Calculated properties

[PBEsol ΔSCF on r2SCAN+rVV10 geometries] β-Si₃N₄(0001) termination carrying 6.0 NH₂ + 6.0 NH per nm², surface N atom (bonded to 2 H, and to C of the adsorbate; accepting an H bond from N; 0.7 Å above the adsorbate-free surface's top heavy atom) beside reacted W(CO)6 (turned into C6H2NO6W (with NH2 from the slab, on Si)), coverage 0.67 per nm² (remark: its lab check passed, but had no case like this; other products may be lower): binding energy E_b of the nitrogen 1s level with respect to the vacuum level of the surface without adsorbates (calibrated to one measured line) = 403.65 eV, binding energy offset of the nitrogen 1s photoemission peak from the substrate's own peak = 3.10 eV